CaAu4ZnIn intermetallic (space group I-4m2) by HSE06 (remark: without LO-TO splitting) → top optical phonon 207 cm-1
TiO (titanium(II) oxide) (space group P-6m2) by HISS+SOC (remark: without LO-TO splitting) → top optical phonon 564 cm-1
In5As3Sb2 (space group R3m) by r2SCAN (remark: without LO-TO splitting) → top optical phonon 215 cm-1
Hf2ZrS4Te2 (space group P3m1), at 2 GPa by rVV10 (remark: without LO-TO splitting) → top optical phonon 313 cm-1